DFT results

r2SCAN gives a (110)-oriented surface of ZnCaO$_{2}$ (space group Pna2$_{1}$) (O termination above Zn, O and Ca, from the bulk band edges) an ionization potential (IP) of 5.02 eV.
r²SCAN+rVV10 predicts that the (010) surface of SnO (space group Pmn21) (ending in Sn over O, from the bulk band edges) has an ionization potential (IP) of 5.10 eV. Measurements on SnO (P4/nmm) find an ionisation energy of 4.65 eV (film, p-type, measured in air, photoelectron spectroscopy in air).
r²SCAN+rVV10 gives the (010) surface of Mg4Te3S (space group Pmn21) (ending in Mg over Te, from the bulk band edges) an ionization potential (IP) of 6.14 eV.
HSE06 gives a (001)-oriented surface of AlMnF$_{5}$ (space group Cmcm) (a half-occupied layer of AlF termination above 2 F, from the bulk band edges) an ionization potential (IP) of 9.85 eV.
r²SCAN+rVV10 predicts that a (100)-oriented surface of tetraindium tritelluride (space group Pnnm) (In termination above In and InTe$_{3}$, from the bulk band edges) has an ionization potential (IP) of 4.17 eV.
HSE06 gives a (31$\bar{2}$)-oriented surface of ZnMg$_{4}$O$_{5}$ (space group C2/m) (ZnMg4O5 termination above ZnMg4O5, from the bulk band edges) an ionization potential (IP) of 5.96 eV.
HSE06 predicts that a (2$\bar{1}$$\bar{1}$4)-oriented surface of VAlInF$_{6}$ (space group P312) (F termination above InAlVF$_{4}$, from the bulk band edges) has an ionization potential (IP) of 5.36 eV.
HSE06 predicts that a (0001)-oriented surface of trigonal gadolinium trihydride (3 H termination above H, from the bulk band edges) has an ionization potential (IP) of 4.77 eV.